First-principles data

formula; symmetry; case; functional; remark; result
Nb8InHgAl2C4; Imm2; -; r²SCAN; -; "electronic DOS in a window of about ±0.4 eV centered on the Fermi energy 0.412 states/eV per atom; enthalpy of mixing ΔH_mix from the P-6m2 end members Nb4HgAlC2 and Nb4InAlC2 -0.960 meV atom⁻¹"
Ta3Te4; P63/m; (0001) facet, t_film = 8.9 Å; r²SCAN; -; WF 4.38 eV
GaIr2Y5; Fmmm; hafnium on the yttrium site (3-fold site), substitution level 1/20; HSE06; -; electronic DOS in a window of about ±0.4 eV centered on the Fermi energy 0.764 states/eV per atom
La3RuIn; R3c; Mg substituting for In, 1 in 6; r²SCAN; -; energy of substitution 1.38 eV
Ag2Cu3; P42/m; Mn substituting for Cu (next to 6 Ag and 6 Cu), 1 in 18; PBEsol; -; "electronic DOS in a window of about ±0.4 eV centered on the Fermi energy 0.314 states/eV per atom; near-EF spin polarization -9.06 %; total magnetization of the cell 3.977 Bohr magnetons; maximum local spin moment 3.844 Bohr magnetons"
Hf3GeCN; P-3m1; Si substituting for Ge, 1 in 6; r²SCAN+D3(BJ); -; energy of substitution 0.10 eV
W4CrNb5; Cm; -; MACE-MPA-0 (machine-learned potential); -; "maximum phonon frequency at Γ (simulation cell) 250.8 cm^-1; enthalpy of mixing ΔH_mix from the C2/m end members Cr3W2 and Nb3W2 1.672 meV atom⁻¹"
Ti2Pd9Al; P4/mmm; Pb substituting for Al, 1 in 4; PBEsol; -; energy of substitution 1.55 eV
Al6Ag; R-3m; neutral interstitial aluminum, 28-atom supercell, Ag-rich conditions; PBEsol; -; formation enthalpy 3.56 eV
AlGaAsSb; Pmm2; (100) facet, t_film = 14.6 Å; HISS; -; theoretical VBM–CBM gap 1.27 eV
IrSc2Lu4O12; P1; -; mBEEF; doubtful: it includes the strain energy of another functional's geometry; enthalpy of mixing ΔH_mix from the R-3 end members Sc6IrO12 and Lu6IrO12 3.867 meV atom⁻¹
MnCrNb2; Fm-3m; (110) facet, t_film = 10.8 Å; PBEsol+SOC; -; WF 4.60 eV
Cu4ZnAl; C2/m; Ga substituting for Zn, 1 in 6; r²SCAN; -; "cell length a 8.331 angstrom; b 3.443 angstrom; c lattice constant 5.400 angstrom; average bond length at the dopant site (12 nearest neighbors) 2.599 angstrom; relative change in volume per atom 0.267 %"
LaSc3I4Br4; Cm; -; r²SCAN+D3(BJ); -; atomic volume 32.0 Å³/atom
CaSiO3-walstromite; -; palladium on the silicon site (site 2 of 3), substitution level 1/6; M05-2X; -; "theoretical maximum bandgap in the neighbourhood of the Fermi energy 6.111 eV; theoretical energy gap between occupied and unoccupied states 6.111 eV"
antifluorite Mg2C; -; selenium on the carbon site, substitution level 1/16; PBEsol; doubtful: the moment doesn't fit the electron count, so bands are partly filled on this k-mesh; "theoretical maximum bandgap in the neighbourhood of the Fermi energy 0.523 eV; theoretical energy gap between occupied and unoccupied states 0.000 eV"
Pt6Sr2BSb; R-3m; phosphorus on the boron site, substitution level 1/4; BEEF-vdW; -; electronic DOS in a window of about ±0.4 eV centered on the Fermi energy 0.432 states/eV per atom
Pd4Nb5As4; -; (110) film, t ≈ 7 Å, outermost Pd atoms replaced with Ni; PBEsol; -; electronic DOS in a window of about ±0.2 eV centered on the Fermi energy 0.467 states/eV per atom
PdRhScMg; F-43m; (110) facet, t_film = 4.5 Å; r²SCAN; -; surface energy per unit area 1.41 J m-2
WSTe; Pm; sheet, layer count 2; mTASK; -; E_vac − E_VBM 4.75 eV
Y6Si2SbTe3; P-1; neutral silicon vacancy, periodic cell with 36 atoms; HSE06; -; electronic DOS in a window of about ±0.4 eV centered on the Fermi energy 0.276 states/eV per atom
Cu7Co; P21/m; -; MEAM (force field); -; "G_Hill 52.95 GPa; VRH Young's modulus 142.3 GPa; ν (Hill average) 0.344; longitudinal sound speed in the polycrystalline material 5.007 km/s; isotropic aggregate VS 2.442 km/s; elastic Debye temperature θD 359.0 K"
AlB2-type ScB2; -; barium on the scandium site, substitution level 1/8; AM05; doubtful: it includes the strain energy of another functional's geometry; energy of substitution 7.30 eV
SrBeF4; P21/c; Cu substituting for Be, 1 in 8; HSE06; -; "cell length a 5.496 angstrom; b 8.276 angstrom; c lattice constant 8.542 angstrom; average bond length at the dopant site (4 nearest neighbors) 1.914 angstrom; relative change in volume per atom 2.608 %"
Ti2Zr3Mg; P4/mmm; silver on the magnesium site, substitution level 1/4; HSE06; -; electronic DOS in a window of about ±0.4 eV centered on the Fermi energy 0.845 states/eV per atom
NbRb2O3F; I4mm; -; HSE06; -; enthalpy of formation -2.61 eV/atom
Al16Ir7Ti6; Fm-3m; gold on the iridium site (site 1 of 2), substitution level 1/7; HISS; -; electronic DOS in a window of about ±0.4 eV centered on the Fermi energy 0.262 states/eV per atom
Hf3Zr2TaN6; P3m1; -; r²SCAN; -; electronic DOS in a window of about ±0.4 eV centered on the Fermi energy 0.270 states/eV per atom
BiIrTi6; Pm-3; -; HSE06; -; electronic DOS in a window of about ±0.4 eV centered on the Fermi energy 0.591 states/eV per atom
Cu2NiRh; C2/m; (010) facet, t_film = 7.7 Å; PBEsol; -; "electronic DOS in a window of about ±0.2 eV centered on the Fermi energy 1.304 states/eV per atom; near-EF spin polarization -29.20 %; maximum local spin moment 0.622 Bohr magnetons"
Y2MgCa; P4mm; -; OFR2; -; electronic DOS in a window of about ±0.4 eV centered on the Fermi energy 1.346 states/eV per atom
Ga2Al3InTe3Se3; Cm; -; rev-vdW-DF2; -; enthalpy of formation -0.47 eV/atom